Crystal	Case	Theory	Remark	Result
CH3CH2CH* → CH3CH2C* + H* on the Si-terminated TaSi2(10-12) surface	-	rev-vdW-DF2	-	C–H distance in the transition state, breaking bond 1.54 angstrom; ν‡ (magnitude of the imaginary frequency, fixed slab) 933 cm^-1; net atomic Bader charges summed over the adsorbate in the transition state -1.41 e; ZPE correction to E_a,fwd -0.14 eV
HCN* → CN* + H* on the Al-terminated θ-CuAl2(001) surface	-	rev-vdW-DF2	the surface itself rearranges	C–H distance in the transition state, breaking bond 1.58 angstrom; ν‡ (magnitude of the imaginary frequency, fixed slab) 568 cm^-1; net atomic Bader charges summed over the adsorbate in the transition state -1.72 e; ZPE correction to E_a,fwd -0.14 eV
reaction Ti(CH3CH(CH2)CH3)F3* → Ti(CH3C(CH2)CH3)F3* + H* on Al-terminated γ-TiAl(110)	-	rev-vdW-DF2	the barrier may be too low, as DFT didn't follow the whole path	C–H distance in the transition state, breaking bond 1.47 angstrom; ν‡ (magnitude of the imaginary frequency, fixed slab) 469 cm^-1; ZPE correction to E_a,fwd -0.13 eV
bond scission of adsorbed CH3CHCH2 that gives CH3CCH2* and H* on cobalt (0001)	-	rev-vdW-DF2	-	C–H distance in the transition state, breaking bond 1.64 angstrom; ν‡ (magnitude of the imaginary frequency, fixed slab) 815 cm^-1; net atomic Bader charges summed over the adsorbate in the transition state -0.50 e; ZPE correction to E_a,fwd -0.16 eV
the reaction HCOOH* → COOH* + H* on Ru(10-15)	-	rev-vdW-DF2	the saddle is mainly another motion than the bond's breaking	C–H distance in the transition state, breaking bond 1.14 angstrom; ν‡ (magnitude of the imaginary frequency, fixed slab) 113 cm^-1; net atomic Bader charges summed over the adsorbate in the transition state -0.38 e; ZPE correction to E_a,fwd -0.06 eV
surface reaction cyclo[CH2CH2CH2CH2CH2CH2CH2CH](ads) → cyclo[CH2CH2CH2CH2CH2CH2CHCH](ads) + H(ads) on IrAl(110) with mixed Al/Ir termination	-	rev-vdW-DF2	-	C–H distance in the transition state, breaking bond 1.54 angstrom; ν‡ (magnitude of the imaginary frequency, fixed slab) 725 cm^-1; net atomic Bader charges summed over the adsorbate in the transition state -0.15 e; ZPE correction to E_a,fwd -0.10 eV
bond scission of adsorbed CH3NHCH that gives CH3NHC* and H* on iridium (111)	-	rev-vdW-DF2	-	C–H distance in the transition state, breaking bond 1.36 angstrom; ν‡ (magnitude of the imaginary frequency, fixed slab) 552 cm^-1; net atomic Bader charges summed over the adsorbate in the transition state -0.10 e; ZPE correction to E_a,fwd -0.14 eV
reaction chd* → cyclo[CH2CHCHCHCHCH]* + H* on Mo/N-terminated β-Mo2N(001)	chd: 1,3-cyclohexadiene	rev-vdW-DF2	-	C–H distance in the transition state, breaking bond 1.53 angstrom; ν‡ (magnitude of the imaginary frequency, fixed slab) 849 cm^-1; net atomic Bader charges summed over the adsorbate in the transition state -0.83 e; ZPE correction to E_a,fwd -0.14 eV
CH3CCH* → CH3CC* + H* on the Al-terminated RuAl(100) surface	-	rev-vdW-DF2	-	C–H distance in the transition state, breaking bond 1.78 angstrom; ν‡ (magnitude of the imaginary frequency, fixed slab) 656 cm^-1; net atomic Bader charges summed over the adsorbate in the transition state -1.86 e; ZPE correction to E_a,fwd -0.15 eV
the reaction CH2CHCHCO* → CHCHCHCO* + H* on Rh(211)	-	rev-vdW-DF2	-	C–H distance in the transition state, breaking bond 1.52 angstrom; ν‡ (magnitude of the imaginary frequency, fixed slab) 783 cm^-1; net atomic Bader charges summed over the adsorbate in the transition state -0.55 e; ZPE correction to E_a,fwd -0.19 eV
bond scission of adsorbed CH3N(CH)CH2CH(CH3)O that gives CH3N(C)CH2CH(CH3)O* and H* on nickel (111)	-	rev-vdW-DF2	-	C–H distance in the transition state, breaking bond 1.43 angstrom; ν‡ (magnitude of the imaginary frequency, fixed slab) 649 cm^-1; net atomic Bader charges summed over the adsorbate in the transition state -0.72 e; ZPE correction to E_a,fwd -0.11 eV
reaction Mo(EtCp)* + O* → Mo(cyclo[C(CHCH3)CHCHCHCH])* + OH* on Mo(110)	-	rev-vdW-DF2	the barrier may be too low, as DFT didn't follow the whole path	C–H distance in the transition state, breaking bond 1.60 angstrom; length of the forming H-O bond in the transition state 1.10 angstrom; ν‡ (magnitude of the imaginary frequency, fixed slab) 332 cm^-1; net atomic Bader charges summed over the adsorbate in the transition state -1.52 e; ZPE correction to E_a,fwd -0.08 eV
bond scission of adsorbed CH3CH(CH3)NC(CH3)NC(CH3)CH3 that gives CH3CH(CH3)NC(CH3)NC(CH2)CH3* and H* on copper (111)	-	rev-vdW-DF2	-	C–H distance in the transition state, breaking bond 1.56 angstrom; ν‡ (magnitude of the imaginary frequency, fixed slab) 1012 cm^-1; net atomic Bader charges summed over the adsorbate in the transition state -0.42 e; ZPE correction to E_a,fwd -0.19 eV
hydrogen transfer from adsorbed C2H6 to the N-terminated ε-TaN(10-11) surface to form adsorbed C2H5	-	rev-vdW-DF2	-	C–H distance in the transition state, breaking bond 1.45 angstrom; ν‡ (magnitude of the imaginary frequency, fixed slab) 1006 cm^-1; net atomic Bader charges summed over the adsorbate in the transition state -0.37 e; ZPE correction to E_a,fwd -0.14 eV
reaction Ni(iPr-amd)* → Ni(CH3CH(CH3)NC(CH3)NC(CH3)CH3)* + H* on Al/Ni-terminated NiAl(110)	iPr-amd: N,N'-diisopropylacetamidinate	rev-vdW-DF2	-	C–H distance in the transition state, breaking bond 1.65 angstrom; ν‡ (magnitude of the imaginary frequency, fixed slab) 657 cm^-1; net atomic Bader charges summed over the adsorbate in the transition state -0.47 e; ZPE correction to E_a,fwd -0.20 eV
the reaction Ru(dmbd)(CO)3* → Ru(CH3C(CH)C(CH2)CH3)(CO)3* + H* on Ru/Si-terminated CsCl-type RuSi(110)	dmbd: 2,3-dimethylbutadiene	rev-vdW-DF2	the barrier may be too low, as DFT didn't follow the whole path	C–H distance in the transition state, breaking bond 1.84 angstrom; ν‡ (magnitude of the imaginary frequency, fixed slab) 455 cm^-1; net atomic Bader charges summed over the adsorbate in the transition state -0.23 e; ZPE correction to E_a,fwd -0.16 eV
dissociation of adsorbed CH2CNHCH into adsorbed CH2CNHC and H on the Co/Si-terminated CoSi(100) surface	-	rev-vdW-DF2	-	C–H distance in the transition state, breaking bond 1.59 angstrom; ν‡ (magnitude of the imaginary frequency, fixed slab) 674 cm^-1; net atomic Bader charges summed over the adsorbate in the transition state -1.22 e; ZPE correction to E_a,fwd -0.14 eV
reaction iPr-dad* → CH3CH(CH3)NCHCHNC(CH3)CH3* + H* on Al/Co-terminated CoAl(110)	iPr-dad: 1,4-diisopropyl-1,4-diazabutadiene	rev-vdW-DF2	-	C–H distance in the transition state, breaking bond 1.42 angstrom; ν‡ (magnitude of the imaginary frequency, fixed slab) 624 cm^-1; net atomic Bader charges summed over the adsorbate in the transition state -1.55 e; ZPE correction to E_a,fwd -0.14 eV
CH3CCH2* → CH3CCH* + H* on the Al-terminated Al3Ti(110) surface	-	rev-vdW-DF2	-	C–H distance in the transition state, breaking bond 1.64 angstrom; ν‡ (magnitude of the imaginary frequency, fixed slab) 701 cm^-1; net atomic Bader charges summed over the adsorbate in the transition state -2.09 e; ZPE correction to E_a,fwd -0.17 eV
CH3CHNCH3* dissociation into CH3CNCH3* + H* on ScSi(010) (Sc/Si termination, c < a < b setting)	-	rev-vdW-DF2	the program warned about an electronic state	C–H distance in the transition state, breaking bond 1.76 angstrom; ν‡ (magnitude of the imaginary frequency, fixed slab) 733 cm^-1; net atomic Bader charges summed over the adsorbate in the transition state -1.19 e; ZPE correction to E_a,fwd -0.13 eV
CH3CH2CH2* ⟶ CH3CHCH2* + H* at the Si-terminated (011) facet of PtSi (lattice constants b < a < c)	-	rev-vdW-DF2	-	C–H distance in the transition state, breaking bond 1.91 angstrom; ν‡ (magnitude of the imaginary frequency, fixed slab) 538 cm^-1; net atomic Bader charges summed over the adsorbate in the transition state -0.74 e; ZPE correction to E_a,fwd -0.19 eV
*CH3CH2CH2CH2 → *CH3CH2CH2CH + *H on C54-TiSi2(111) (Si-terminated)	-	rev-vdW-DF2	-	C–H distance in the transition state, breaking bond 1.72 angstrom; ν‡ (magnitude of the imaginary frequency, fixed slab) 844 cm^-1; net atomic Bader charges summed over the adsorbate in the transition state -1.16 e; ZPE correction to E_a,fwd -0.15 eV
reaction iPr-amd* → CH3CH(CH3)NC(CH2)NCH(CH3)CH3* + H* on Ni/Si-terminated NiSi(111)	iPr-amd: N,N'-diisopropylacetamidinate	rev-vdW-DF2	-	C–H distance in the transition state, breaking bond 1.53 angstrom; ν‡ (magnitude of the imaginary frequency, fixed slab) 899 cm^-1; net atomic Bader charges summed over the adsorbate in the transition state -1.47 e; ZPE correction to E_a,fwd -0.16 eV
H loss from CH3CCH* to give CH2CCH* and H* on the Si-terminated (10-11) facet of hexagonal-phase MoSi2	-	rev-vdW-DF2	-	C–H distance in the transition state, breaking bond 1.53 angstrom; ν‡ (magnitude of the imaginary frequency, fixed slab) 710 cm^-1; net atomic Bader charges summed over the adsorbate in the transition state -1.86 e; ZPE correction to E_a,fwd -0.16 eV